First-principles data

Within r2SCAN+rVV10, the reaction Si-O + H2 → Si-H + H-O of one molecule with one Si-O bond in P2O5-SiO2 glass with an atomic ratio Si:P of 8:1 (model composition Si₃₂P₄O₇₄) (for one representative 1.62 Å Si–O bond, attacked Si coordinated by 4 O, leaving O by 2 Si, Si–O–Si angle 137°) (remark: not checked against measurements; the glass is a bond-switching model) is found to have an energy of the molecule beside the bond before it reacts (relative to the free gas and the empty glass) of 0.04 eV. The reaction Si-CH3 + H2S → Si-SH + CH4 of one molecule with one Si-CH3 bond in a-SiCN:H with 39 at.% H (modeled as Si₃₆N₂₂C₂₈H₅₄) (one typical scissile bond of 1.85 Å, first coordination shell of the attacked Si: 1 H, 2 N, 1 C, of the leaving C: 3 H, 1 Si at 110°, 111° and 111° from the bond) was studied in rev-vdW-DF2 on r2SCAN+rVV10 geometries (remark: not checked against measurements; the glass is a bond-switching model), where its energy of the molecule beside the bond before it reacts (relative to the free gas and the empty glass) equals -0.48 eV. Within PBE0-D3(BJ) on r2SCAN+rVV10 geometries, the reaction Si-O + H2O → Si-OH + H-O of one molecule with one Si-O bond in vitreous HfSiO₄ (for one representative 1.62 Å Si–O bond, attacked Si coordinated by 4 O, leaving O by 2 Si, Si–O–Si angle 140°) (remark: not checked against measurements; a learned potential made the glass; other bonds change too; the search is unsure in glasses with a metal) is found to have an energy of the molecule beside the bond before it reacts (relative to the free gas and the empty glass) of -1.15 eV. Within rev-vdW-DF2 on r2SCAN+rVV10 geometries, the reaction Si-N + HCl → Si-Cl + H-N of one molecule with one Si-N bond in amorphous SiOCN with 11% H (modelled as Si40O40N18C10H14) (at one 1.81 Å bond picked as typical, with the attacked Si bonded to 2 O and 2 N, and the leaving N to 3 Si at angles of 106° and 127° to the bond) (remark: not checked against measurements; the glass is a bond-switching model) is found to have an energy of the molecule beside the bond before it reacts (relative to the free gas and the empty glass) of -0.01 eV. The reaction Ga-O + H2 → Ga-H + H-O of one molecule with one Ga-O bond in vitreous InGaZnO₄ (at one 2.11 Å bond picked as typical, with the attacked Ga bonded to 5 O, and the leaving O to 1 Zn, 2 In and 1 Ga at angles of 98°, 110° and 139° to the bond) was studied in r2SCAN on r2SCAN+rVV10 geometries (remark: not checked against measurements; a learned potential made the glass; the search is unsure in glasses with a metal), where its energy of the molecule beside the bond before it reacts (relative to the free gas and the empty glass) equals 0.46 eV. The reaction Si-C + H2O → Si-OH + H-C of one molecule with one Si-C bond in a-SiCN:H with 21 at.% H (modeled as Si₄₆N₃₂C₂₆H₂₈) (at one 1.92 Å bond picked as typical, with the attacked Si bonded to 1 H, 1 N and 2 C, and the leaving C to 4 Si at angles of 97°, 111° and 119° to the bond) was studied in r2SCAN+rVV10 (remark: not checked against measurements; the glass is a bond-switching model; this glass's gap and easiest reactions may be those of defects), where its energy of the molecule beside the bond before it reacts (relative to the free gas and the empty glass) equals -0.57 eV. The reaction Si-O + H2 → Si-H + H-O of one molecule with one Si-O bond in amorphous SiO₂ (OH/Si = 1/6, modeled as Si₃₆O₇₅H₆) (attack on the Si of an SiO4 unit at one 1.63 Å bond chosen for a low saddle point, leaving O shared by 2 Si with a bridging angle of 138°) was studied in r2SCAN+rVV10 (remark: not checked against measurements; the glass is a bond-switching model), where its energy of the molecule beside the bond before it reacts (relative to the free gas and the empty glass) equals -0.11 eV. The reaction Si-N + NH3 → Si-NH2 + H-N of one molecule with one Si-N bond in amorphous SiN:H network in which H makes up 20% of the atoms (Si₄₄N₆₂H₂₆ cell) (at one 1.79 Å bond picked for a low transition state and for a low product, with the attacked Si bonded to 1 H and 3 N, and the leaving N to 1 H and 2 Si at angles of 109° and 136° to the bond) was studied in PBE0-D3(BJ) on r2SCAN+rVV10 geometries (remark: not checked against measurements; the glass is a bond-switching model; includes a lasting rearrangement of the glass), where its energy of the molecule beside the bond before it reacts (relative to the free gas and the empty glass) equals -0.54 eV. Within r2SCAN on r2SCAN+rVV10 geometries, the reaction Al-N + H2O → Al-OH + H-N of one molecule with one Al-N bond in vitreous Al₃O₃N (attack at Al bearing 2 O and 2 N, at one 1.87 Å bond selected for a low-energy TS, leaving N attached to 4 Al with its other bonds at 82°, 110° and 156° to this one) (remark: not checked against measurements; a learned potential made the glass; other bonds change too; the search is unsure in glasses with a metal) is found to have an energy of the molecule beside the bond before it reacts (relative to the free gas and the empty glass) of 0.08 eV. Within r2SCAN+rVV10, the reaction Ga-O + H2O → Ga-OH + H-O of one molecule with one Ga-O bond in vitreous Ga₂O₃ (a single typical 1.84 Å bond between the attacked Ga (bound to 5 O) and the leaving O (bound to 3 Ga, angles to the bond 99° and 129°)) (remark: not checked against measurements; a learned potential made the glass; other bonds change too; the search is unsure in glasses with a metal) is found to have an energy of the molecule beside the bond before it reacts (relative to the free gas and the empty glass) of -0.87 eV. The reaction Si-O + NH3 → Si-NH2 + H-O of one molecule with one Si-O bond in vitreous SiO₂ (for one representative 1.63 Å Si–O bond, attacked Si coordinated by 4 O, leaving O by 2 Si, Si–O–Si angle 125°) was studied in r2SCAN+rVV10 (remark: not checked against measurements; a learned potential made the glass), where its energy of the molecule beside the bond before it reacts (relative to the free gas and the empty glass) equals -0.32 eV. Within r2SCAN+rVV10, the reaction B-N + NH3 → B-NH2 + H-N of one molecule with one B-N bond in amorphous SiBCN containing 8 atomic percent hydrogen (modeled as Si₂₈B₂₄N₅₄C₈H₁₀) (one bond picked for low ETS, r = 1.46 Å, attacked B coordination: 1 N + 2 C, leaving N coordination: 1 B + 2 Si at 98°/130° to the bond) (remark: not checked against measurements; the glass is a bond-switching model; this glass's gap and easiest reactions may be those of defects) is found to have an energy of the molecule beside the bond before it reacts (relative to the free gas and the empty glass) of -1.33 eV. The reaction Si-CH3 + NH3 → Si-NH2 + CH4 of one molecule with one Si-CH3 bond in organosilicate glass (SiCOH) with CH3/Si = 1 (Si₂₂C₂₂O₃₃H₆₆ model) (one typical bond, r = 1.85 Å, θ(Si–C–X) = 110°/111°/112°, nearest neighbors of attacked Si: 3 O and 1 C, of leaving C: 3 H and 1 Si) was studied in rev-vdW-DF2 on r2SCAN+rVV10 geometries (remark: not checked against measurements; the glass is a bond-switching model), where its energy of the molecule beside the bond before it reacts (relative to the free gas and the empty glass) equals 0.17 eV. Within rev-vdW-DF2 on r2SCAN+rVV10 geometries, the reaction Si-C + HF → Si-F + H-C of one molecule with one Si-C bond in amorphous Si₄₂C₁₀O₆₄ cell representing H-free SiOC with 9 at.% C (at one 1.98 Å bond picked for a low product, with the attacked Si bonded to 3 O and 1 C, and the leaving C to 4 Si at angles of 108°, 108° and 120° to the bond) (remark: not checked against measurements; the glass is a bond-switching model) is found to have an energy of the molecule beside the bond before it reacts (relative to the free gas and the empty glass) of -0.53 eV. The reaction Si-H + HF → Si-F + H2 of one molecule with one Si-H bond in silicon-rich a-SiN:H ([H] = 13 at.%, cell composition Si₅₂N₅₆H₁₆) (at one 1.48 Å bond picked as typical, with the attacked Si bonded to 1 H, 2 N and 1 Si, and the leaving H to 1 Si) was studied in PBE0-D3(BJ) on r2SCAN+rVV10 geometries (remark: not checked against measurements; the glass is a bond-switching model), where its energy of the molecule beside the bond before it reacts (relative to the free gas and the empty glass) equals -0.69 eV. The reaction Ge-S + HF → Ge-F + H-S of one molecule with one Ge-S bond in amorphous GeS2 (at one 2.27 Å bond picked as typical, with the attacked Ge bonded to 4 S, and the leaving S to 2 Ge at an angle of 82° to the bond) was studied in r2SCAN+rVV10 (remark: not checked against measurements; a learned potential made the glass), where its energy of the molecule beside the bond before it reacts (relative to the free gas and the empty glass) equals -0.31 eV.